LAK on r2SCAN geometries run on amorphous InGaZnO4, hydroxyl's O at interstitial H (charge -1; with two electrons trapped on metals) (remark: such values missed their lab check; a learned potential made the glass; some sites may ionize in a larger cell; some sites aren't minima in HSE06; most sites include a lasting rearrangement of the glass; most sites are probably less stable than at charge +1) finished: mean absolute nuclear quadrupole coupling constant C_Q of oxygen-17 across 64 sites = 5.85 MHz, minimum absolute nuclear quadrupole coupling constant C_Q of oxygen-17 among 64 sites = 4.08 MHz, max abs(C_Q) of ¹⁷O over 64 sites = 7.77 MHz, site-to-site variation in the absolute ¹⁷O quadrupole coupling constant C_Q (1σ, 64 sites) = 0.83 MHz, average of abs(C_Q) for oxygen-17 over the 5 sites where it is bound to 2 Ga = 6.22 MHz
HSE06 on r2SCAN geometries run on a-InGaZnO (In:Ga:Zn = 2:1:2), O atom (of those within 4 Å) whose 1s level changes most at interstitial H (charge -1) (remark: such values missed their lab check; a learned potential made the glass; some sites aren't minima in HSE06; some sites include a lasting rearrangement of the glass; most sites probably have a lower form) finished: mean absolute nuclear quadrupole coupling constant C_Q of oxygen-17 across 28 sites = 4.03 MHz, minimum absolute nuclear quadrupole coupling constant C_Q of oxygen-17 among 28 sites = 2.00 MHz, max abs(C_Q) of ¹⁷O over 28 sites = 6.09 MHz, site-to-site variation in the absolute ¹⁷O quadrupole coupling constant C_Q (1σ, 28 sites) = 1.12 MHz, mean magnitude of the ¹⁷O quadrupolar coupling constant C_Q over the 3 sites coordinated by 2 In and 2 Zn = 3.41 MHz, average of abs(C_Q) for oxygen-17 over the 4 sites where it is bound to 3 In = 4.66 MHz
LAK on r2SCAN geometries run on a-GaZnO (Ga:Zn = 1:2), hydroxyl's O at interstitial H (charge +1) (remark: such values missed their lab check; a learned potential made the glass; most sites include a lasting rearrangement of the glass) finished: average of abs(C_Q) for oxygen-17 over the 3 sites where it is bound to 2 Zn = 6.55 MHz, average of abs(C_Q) for oxygen-17 over the 9 sites where it is bound to 3 Zn = 5.74 MHz
r²SCAN run on amorphous In-Ga oxide (In:Ga = 1:2), hydroxyl's O at an O vacancy holding two H (charge +2) (remark: such values missed their lab check; a learned potential made the glass; some sites aren't minima in HSE06; some sites include a lasting rearrangement of the glass) finished: mean absolute nuclear quadrupole coupling constant C_Q of oxygen-17 across 8 sites = 6.13 MHz, minimum absolute nuclear quadrupole coupling constant C_Q of oxygen-17 among 8 sites = 4.71 MHz, max abs(C_Q) of ¹⁷O over 8 sites = 7.56 MHz, site-to-site variation in the absolute ¹⁷O quadrupole coupling constant C_Q (1σ, 8 sites) = 1.00 MHz
r²SCAN run on a-InGaZnO (In:Ga:Zn = 1:3:6), hydroxyl's O at interstitial H (charge -1; with two electrons trapped on metals) (remark: such values missed their lab check; a learned potential made the glass; some sites may ionize in a larger cell; some sites include a lasting rearrangement of the glass; most sites are probably less stable than at charge +1) finished: mean absolute nuclear quadrupole coupling constant C_Q of oxygen-17 across 32 sites = 5.40 MHz, minimum absolute nuclear quadrupole coupling constant C_Q of oxygen-17 among 32 sites = 3.55 MHz, max abs(C_Q) of ¹⁷O over 32 sites = 7.43 MHz, site-to-site variation in the absolute ¹⁷O quadrupole coupling constant C_Q (1σ, 32 sites) = 0.94 MHz, mean magnitude of the ¹⁷O quadrupolar coupling constant C_Q over the 7 sites coordinated by 1 Ga and 1 Zn = 5.97 MHz, mean magnitude of the ¹⁷O quadrupolar coupling constant C_Q over the 9 sites coordinated by 1 Ga and 2 Zn = 5.02 MHz